Formula & Space group & System & Method & Remark & Result \\
\hline
reaction Al(C2H5)(Cp)* → Al(Cp)* + C2H5* on Al-terminated Al3Ta(110) & - & - & harmonic transition-state theory on optB88-vdW//rev-vdW-DF2 & the same calculation in rev-vdW-DF2 missed its lab check on barriers; no saddle was found on the path & log₁₀ of the forward rate constant kf (s⁻¹) at 200 °C 10.6; log₁₀ of the forward rate constant kf (s⁻¹) at 300 °C 11.0; log₁₀ of the forward rate constant kf (s⁻¹) at 400 °C 11.4; log10 of the backward rate constant in site⁻¹ s⁻¹ at 300 °C and unit coverages 11.5 \\
gaseous AsMe2(OSiMe3) & - & - & PBE0-D3(BJ) & - & d_As-C (central atom-ligand bond) 1.952 Å; d_As-O (central atom-ligand bond) 1.798 Å; partial charge on the central As from IAO population analysis 0.81 e; Bader charge of the central As atom 1.21 e \\
gaseous c-C5F10 & - & name: decafluorocyclopentane & PBE0-D3(BJ)//ωB97X-D3(BJ) & this method's mean absolute error is over its lab check's limit & adiabatic electron affinity EA_ad 0.81 eV \\
an isolated pair of neutral Li and Rh atoms & - & lowest electronic state found, relative to the separate atoms & scalar-relativistic LDA & not checked against measurements & two-body interaction energy at 1.4 Å separation 0.855 eV; two-body interaction energy at 1.5 Å separation -0.090 eV; two-body interaction energy at 1.6 Å separation -0.798 eV; two-body interaction energy at 1.8 Å separation -1.794 eV; two-body interaction energy at 2 Å separation -2.317 eV \\
Sn-substituted ZrO2 (monoclinic, P21/c) with a Sn cation fraction of 12.5% & - & stress-free, one quasi-random Zr28Sn4O64 cell & HSE06 hybrid DFT & not checked against measurements & mean electronic dielectric constant 4.47 \\
gas-phase reaction Fe(MeCp)2 → Fe(MeCp) + MeCp & - & - & a collision-limit estimate on r2SCAN-D4//PBE0-D3(BJ) & not checked against measurements; a ground state's spin is unsure & log₁₀ of the upper-bound high-pressure-limit rate coefficient in s⁻¹ at 200 °C -26.7; log₁₀ of the upper-bound high-pressure-limit rate coefficient in s⁻¹ at 300 °C -18.1; log₁₀ of the upper-bound high-pressure-limit rate coefficient in s⁻¹ at 400 °C -12.1 \\
clean Si0.25Ge0.75(001)-2×1 & - & band of the bend of SiH bonded to two Ge and Si (2 modes per cell) at the reacting site after the step SiH2Cl2(g) → SiHCl2* + H* (at the two atoms of one dimer (bare Si and bare Si)), 2.5 nm² cell & DFT (PBEsol) & not checked against measurements; the product may have lower forms; rough, from few k-points & per-cell infrared absorption intensity summed over x and y in the surface plane 760 km/mol \\
the reaction AlH(Cp)* → AlH* + (Cp)* on Al-terminated RuAl(100) & - & - & RPBE//rev-vdW-DF2 & this method puts whole depositions too far uphill & reaction energy for separately adsorbed reactants and products -0.09 eV \\
RuCp2 adsorbed on a free monolayer of WSe2 & - & coverage 0.66 per nm², intact & r2SCAN+rVV10 & not checked against measurements & binding energy to the surface (negative if bound) -0.47 eV \\
an adlayer of IrCp on Al/Ir-terminated IrAl(110) & - & 1.02 nm² cell & optB88-vdW//rev-vdW-DF2 & not checked against measurements & E_form per adsorbate (mean, 1.0 nm⁻², reference states Ir(s), CH4(g), H2(g)) 5.34 eV; E_form per adsorbate (mean, 2.0 nm⁻², reference states Ir(s), CH4(g), H2(g)) 5.45 eV; E_form per adsorbate (mean, 2.9 nm⁻², reference states Ir(s), CH4(g), H2(g)) 5.45 eV; E_form per adsorbate (mean, 3.9 nm⁻², reference states Ir(s), CH4(g), H2(g)) 5.51 eV \\
gas-phase dissociative electron attachment e⁻ + Sn(hmds)2 → Sn(hmds) + hmds⁻ & - & hmds: bis(trimethylsilyl)amido & r2SCAN-D4//ωB97X-D3(BJ) & not checked against measurements & reaction threshold energy from thermochemistry at 0 K 0.69 eV \\
amorphous Si3N4 with 4.3×10¹⁴ cm⁻² NH2 and 4.3×10¹⁴ cm⁻² NH & - & reaction [C2H2O2]H* + RuO4 → [C2H2O2]ORuO2(OH)* at a full inhibitor layer of acetic acid (bound by AcOH + NH2* → C2H3O2* + NH3; 4.3 per nm²), less one molecule per cell,, 1.16 nm² cell, gas at 10 Pa & transition-state theory on rev-vdW-DF2//r2SCAN+rVV10 & not checked against measurements; its edge-sharing tetrahedra may be unusually reactive; one patch of a glass that a learned potential made; the slab has a lower form; with estimated vibrations & log10(r_net / s⁻¹) per site at 150 °C, competing reactions neglected -8.3; log10(r_net / s⁻¹) per site at 250 °C, competing reactions neglected -6.9; log10(r_net / s⁻¹) per site at 350 °C, competing reactions neglected -7.4 \\
diamond cubic silicon & - & substitutional Cu (Cu_Si), net spin 1 μB at charge 0 and 0 μB at charge -1 & HISS & the spin is unsure; a lower electronic state was found; such values missed their lab check & emission FWHM at 0 K for hole capture in charge state -1 0.10 eV \\
gaseous Si(NiPr2) & - & name: (diisopropylamido)silicon & ωB97M-V without VV10//ωB97X-D3(BJ) & not checked against measurements & electronic contribution to the mean static polarizability 17.9 Å³ \\
monoclinic hafnia & P21/c & Cr on the Hf site (Cr_Hf), charge 0, spin 1, about C1 symmetry & PBEsol on HSE06 geometries & - & total net spin on chromium atoms 1.95 electrons; total net spin on hafnium atoms 0.03 electrons; total net spin on oxygen atoms 0.01 electrons \\
AlH2I adsorbed on Mo(110) & - & - & r2SCAN+rVV10//rev-vdW-DF2 & the same calculation in rev-vdW-DF2 missed its lab check; a bond is so stretched that an adsorbate may be little more than its pieces & ΔE_ads (negative for stable adsorption) -4.12 eV; E_form (ref. Al(s), HI(g), H2(g)) -4.10 eV \\